Computed values

| Formula | Symmetry | Theory | Result |
|---|---|---|---|
| monoclinic CaSnVO5 | C2/c, no. 15 | r²SCAN+U | formation energy -2.5 eV per atom |
| Sc6Al2C | Fm-3m | r²SCAN | states at the Fermi level per eV per atom of its element (Sc 3d) 1.13; states at the Fermi level per eV per atom of its element (Al 3p) 0.18; states at the Fermi level per eV per atom of its element (C 2p) 0.072 |
| triclinic Li3Co9O16 | P1, no. 1 | r²SCAN+U | formation energy -1.4 eV per atom |
| Tl2CaNiF6 | Fm-3m | r²SCAN+U | formation energy -2.7 eV per atom |
| monoclinic K2PaU2Se6 | C2/m, no. 12 | r²SCAN+rVV10 | hole mass (along a) 3.6 m_e; hole mass (along b) 3.7 m_e |
| tetragonal Hf2Ru5ZnB2 | P4/mbm, no. 127 | r²SCAN | resistivity times mean free path along worst axis 17.5 ×10⁻¹⁶ Ω m² |
| hexagonal CaFe3Ge2 | P63/mmc, no. 194 | r²SCAN | electrons per atom (filled shells, Fe 3d) 6.8; band centre from the Fermi level (filled shells, Fe 3d) -2.65 eV; electrons per atom (filled shells, Ge 4s) 1.6; band centre from the Fermi level (filled shells, Ge 4s) -9.10 eV; electrons per atom (filled shells, Ge 4p) 3.5; band centre from the Fermi level (filled shells, Ge 4p) -3.26 eV |
| tetragonal HfTiAl6 | P4/mmm, no. 123 | r²SCAN | nearest neighbours (Al–Al) 2.80 Å; nearest neighbours (Ti–Al) 2.80 Å; nearest neighbours (Hf–Al) 2.84 Å |
| monoclinic Sr4RhBi | C2/c, no. 15 | r²SCAN | magnetisation 0.010 T; spin polarisation at Fermi level -9 % |
| orthorhombic Tl5CrBr8 | Cmmm, no. 65 | HSE | calculated least direct gap 2.15 eV; calculated band gap with spin-orbit coupling 2.11 eV |
| BaMg2Si2 | I4/mmm | r²SCAN | colour CIELAB (L*) 74; colour CIELAB (a*) 1; colour CIELAB (b*) -1; colour CIELAB (C*) 1 |
| Sr2Ni4InGe3 | P-4m2 | r²SCAN | plasma frequency 4.17 eV; rms Fermi velocity 4.33 ×10⁵ m/s; resistivity times mean free path 12.8 ×10⁻¹⁶ Ω m²; lowest plasma frequency 3.35 eV; highest plasma frequency 4.53 eV; resistivity times mean free path along best axis 10.6 ×10⁻¹⁶ Ω m² |
| C10H18Cl2O2 | P21 | HSE | calculated least direct gap 6.54 eV; calculated band gap with spin-orbit coupling 6.47 eV |
| HfZrRh2Sb2 | R3m | r²SCAN | quadrupole coupling size (Zr) 0.706 MHz; highest NQR line (Zr) 0.212 MHz |
| monoclinic CsSbSe2 | P21/c, no. 14 | r²SCAN+rVV10 | field gradient Vzz (Cs) 4.35 ×10²¹ V/m²; field gradient's asymmetry (Cs) 0.12; quadrupole coupling size (Cs) 0.361 MHz; highest NQR line (Cs) 0.077 MHz; field gradient Vzz (Sb) -22.8 ×10²¹ V/m²; field gradient's asymmetry (Sb) 0.73 |
| triclinic K3Fe2Cl8 | P-1, no. 2 | r²SCAN+U+rVV10 | states at the Fermi level per eV per atom of its element (Fe 3d) 3.86; states at the Fermi level per eV per atom of its element (Cl 3p) 0.22 |